Computed values

We ran rev-vdW-DF2 on C-for-Si substitutional defect at the coincidence heterointerface between C54 TiSi2(001) and two stacked graphene sheets (one solute per 0.59 nm², 1:4 surface-cell ratio, relative rotation 0.1°, graphene under -2.8% and -3.4% strain, lattice constants a < b < c) (remark: not checked against measurements; an idealized interface, with no sites tried inside the graphene) and found that its segregation energy from its most stable form, off the lattice sites beside an empty Si site, in bulk TiSi2 (negative if bound) (most stable site) is -2.04 eV.